Calculated properties

DFT (LDA) gives LiSc2Mg2 (I4/mmm, No. 139) a calculated electronic band gap of 0.00 eV.
vdW-DF-C09 predicts that LaLuO3 (lanthanum lutetium oxide) (P3m1, No. 156) (-1.6% isotropic strain within the (11-20) plane) has an electron effective mass of 1.11 mₑ.
PET-OMat-S (machine-learned potential) predicts that Sn2AgAuPd (P3m1, No. 156) has an average volume per atom of 21.2 A^3/atom.
DFT-PBEsol gives ordered HgS0.4Te0.6 (I-4m2, No. 119) an average volume per atom of 30.8 A^3/atom.
r2SCAN+D3(BJ) predicts that SnTe2 (tin ditelluride) (P63mc, No. 186) (remark: doubtful) has a N(E) within ~0.2 eV of EF of 0.331 states/eV per atom.
PET-MAD-S 1.6 (machine-learned potential) predicts that CuAu2 (Fmmm, No. 69) (ordered, space group I4mm) has an energy per atom referenced to the I4/mmm atomic arrangement of 0.000 meV/atom.
DFT (r2SCAN) gives TbNaSe2 (R-3m, No. 166) a largest local spin magnetic moment μ_spin of 5.806 μB.
mBJ predicts that ordered GaP0.875As0.125 (Fmm2, No. 42) has a calculated electronic band gap of 2.31 eV.